Calculated properties

Within PBE0-D3(BJ)//ωB97X-D3(BJ), the gas-phase dissociative ionization e⁻ + Y(vinyl)Cl2 → YCl2⁺ + C2H3 + 2 e⁻ (remark: not checked against measurements) is found to have a thermodynamic threshold energy at 0 K of 9.97 eV. A H interstitial defect in YAl3N4 (space group Cm) (ordered alloy) was studied in DD-RSH-CAM (remark: a lower state may be missing; this method missed its lab check), where its transition level (-1/+1) above E_v equals 3.57 eV and its transition level (-1/+1) below E_c equals 0.69 eV. A Si atom (in C3H9Si; bonded to 3 C, and to O of the surface) of the adsorbed product of the step SiMe3Cl → SiMe3* + Cl* on bare monoclinic HfO2(-111) (coverage 0.76 per nm²) was studied in r²SCAN+rVV10 (remark: the product may have lower forms), where its shortest Si–C bond length equals 1.85 angstrom, its maximum Si–C bond length equals 1.87 angstrom, its bond length between adsorbate Si and surface O equals 1.67 angstrom and its height above the topmost non-hydrogen atom of the adsorbate-free surface equals 1.7 angstrom. Within r²SCAN+rVV10, one HCl molecule in sp²-bonded amorphous BN (at the minimum-energy site of one simulation cell, centre 2.97 Å from the closest atom of the guest-free glass, closest contact H···N = 2.17 Å) (remark: not checked against measurements; the glass is a bond-switching model; for the intact gas, which may also react with the glass) is found to have an incorporation energy E_inc (free-gas reference, negative means bound) of -0.43 eV and a ZPE term in the dissolution energy of 0.05 eV. The etch step (*Si)SiCl3 + *Ge-Cl → *Si-*Ge + SiCl4(g), where the two that stay were already bonded before the step (SiCl4 leaving, with a neighbour's Cl; once the site has reacted with 2 HCl) on Si0.5Ge0.5(100)-(2×1), with one Cl on each dimer atom (1.22 nm² cell) was studied in r²SCAN+rVV10 (remark: this method missed its lab check on desorption; includes the strain of a crowded layer; one random arrangement of the alloy), where its energy of reaction with the products at infinite separation equals 0.53 eV and its product desorption energy equals 0.23 eV. Within optB86b-vdW, a 5-layer stack of MoS2 in AbA CaC BcB CbC BcB stacking (atomic planes listed from the bottom, A/B/C for anions and a/b/c for cations) (remark: not checked against measurements) is found to have a mean electrostatic potential at the atomic positions in layer 2 referenced to that in layer 1 (bottom layer counted first) of 66.6 mV, a mean electrostatic potential at the atomic positions in layer 3 referenced to that in layer 2 (bottom layer counted first) of 58.0 mV, a mean electrostatic potential at the atomic positions in layer 4 referenced to that in layer 3 (bottom layer counted first) of -0.3 mV and a mean electrostatic potential at the atomic positions in layer 5 referenced to that in layer 4 (bottom layer counted first) of -7.6 mV. The reaction hexyne → C6H9* + H* (by C-H scission, with the H going to the surface's N; hexyne = 3-hexyne) on TiN(100) (clean surface) (in-plane cell area 1.16 nm², pressure of the gas 10 Pa) was studied in transition-state theory on rev-vdW-DF2//r²SCAN+rVV10 (remark: this method missed its lab check on sticking probabilities; with estimated vibrations), where its log10 of the rate constant from the adsorbed state in s⁻¹ at 250 °C equals 3.3. Within ωB97M-V//ωB97X-D3(BJ), the gas-phase electron-impact dissociative ionization Cu(NH3) + e⁻ → Cu⁺ + NH3 + 2e⁻ (remark: not checked against measurements) is found to have a thermodynamic threshold energy at 0 K of 8.21 eV. adsorbed HCOOH on Ru(0001) with preadsorbed CO at 5.9 per nm² (simulation cell of 1.02 nm² in the surface plane) was studied in RPBE//rev-vdW-DF2 (remark: the same calculation in rev-vdW-DF2 missed its lab check on clean surfaces), where its E_ad (negative = bound) equals 0.37 eV and its change in adsorbate binding energy from the clean surface (positive = weakened, negative = strengthened) equals 0.55 eV. the (11-20)-plane 180° domain wall of wz-Al0.500Mg0.250Ti0.250N (armchair IDB, one randomly generated alloy supercell, N = 240 sites) was studied in r²SCAN+rVV10, where its average bond length of Al in the domain interior equals 1.905 angstrom, its average bond length of Mg in the domain interior equals 2.054 angstrom, its average bond length of Ti in the domain interior equals 1.931 angstrom, its mean Al bond length at the domain wall equals 1.900 angstrom, its mean Mg bond length at the domain wall equals 2.056 angstrom and its mean Ti bond length at the domain wall equals 1.927 angstrom. Within rev-vdW-DF2, one indium atom incorporated on the silicon sublattice in the outermost plane of the silicon-terminated (10-12) face of TaSi2 (remark: this method missed its lab check on pure metals) is found to have a reaction energy of In-for-Si substitution by InH3 gas, with 3/2 H2(g) and solid Si as by-products of -1.63 eV and a segregation energy E_seg with respect to the same type of site at a depth of 4.2 Å (negative if this site is favoured) of -1.49 eV. Within hybrid DFT (HSE06), an Al interstitial defect in C40 MoSi2 (remark: a further charge may be stable; a charge may not be stable; a lower state may be missing; the guest may have taken a host atom's site; this method missed its lab check) is found to have an upper limit of the stable charge-state range of 3 e.